## the reaction Al(CH2CHCH2)Cl2* → Al(CH2CHCH2)Cl* + Cl* on Al-terminated NiAl(100)
rev-vdW-DF2 results
remark: this method missed its lab check
Ea from the adsorbed reactant: 0.06 eV
transition-state level on the energy profile, with the gas-phase reactant as zero: -3.24 eV

## amorphous oxide of In and Ga in the atomic ratio 1:2, O atom (bonded to 3 Ga at 1.87 to 1.98 Å), sample 6, generated by quenching, no defect introduced
r2SCAN with semicore states results
remark: such values missed their lab check; a learned potential made the glass
¹⁷O quadrupolar coupling constant C_Q: 5.11 MHz

## amorphous oxide of In and Zn in the atomic ratio 1:3, O atom (bonded to 4 Zn; 3.29 Å from the defect) at an O vacancy holding one H (charge +1; as H on metal; the missing O was bonded to 4 Zn; nearest metals Zn at 1.9 Å, Zn at 2.0 Å, Zn at 2.0 Å, Zn at 3.0 Å and Zn at 3.5 Å)
r²SCAN results
remark: such values missed their lab check; a learned potential made the glass
¹⁷O quadrupolar coupling constant C_Q: 1.38 MHz
quadrupolar asymmetry parameter ηQ: 0.23

## AlN:Se (P6₃mc) with [Se] = 6.7×10²⁰ cm⁻³ (1.39% of N sites), neutral dopants repeated periodically, r2SCAN lattice constants of the undoped host, site symmetry m (Cs), SOC neglected
r²SCAN results
remark: not checked against measurements
M_tot per dopant: 1 μ_B
local spin moment m_Se: 0.00 μ_B
moment carried by the atoms neighbouring selenium: 0.13 μ_B

## clean Pt(111) single-crystal surface, ordered monolayer of the thiol C11H24OS (R-SH → RS* + ½ H2, R = 11-hydroxyundecyl)
rev-vdW-DF2 results
remark: this kind of calculation missed its lab check
most favourable monolayer density in terms of energy per molecule (of 3.75, 4.28 and 5): 3.75 molecules/nm²

## rutile GeO2, chromium atom occupying a germanium lattice site, charge +1, spin 1/2, about D2h symmetry, nucleus: O with 1 Cr at 1.84 Å and 2 Ge at 1.90 to 1.96 Å, 1.84 Å from the atom with the most spin, mean of 4 alike
PBEsol on HSE06 geometries results
isotropic ¹⁷O HFCC: 3.83 MHz
uniaxial hyperfine constant b of the oxygen-17 nucleus (A∥ = a + 2b): 6.15 MHz
e²qQ/h for ¹⁷O: 3.46 MHz
local spin population from Voronoi analysis: -0.021 electrons

## cubic CdTe, complex formed by hydrogen at an interstitial site and a tellurium vacancy, charge -1, C2v symmetry, local vibrational mode: the highest of 3, an asymmetric Cd-H-Cd stretch
r²SCAN results
remark: the cell may be too small; rough, as the stretch pulls hard on its neighbours
H→D isotope shift of the defect's harmonic vibrational frequency: -354.8 1/cm
ratio of harmonic wavenumbers before and after replacing the H atom in the defect with deuterium: 1.411

## the first transition state in the aqueous cleavage of the Si-B bond of SiH2(OH)-BH3⁻ (a cluster model of boron-doped silicon) by water (helped by H3PO4), 3 further explicit waters, etchant at 1 mol/L, direct path with no adduct; at this point: H transfer
ωB97M-V/SMD//B3LYP-D4 results
bond order (Wiberg) of the Si–B linkage to the departing fragment: 0.95
intrinsic atomic orbital (IAO) charge on the Si center: 0.99 e
intrinsic atomic orbital (IAO) charge of the departing boron: -0.61 e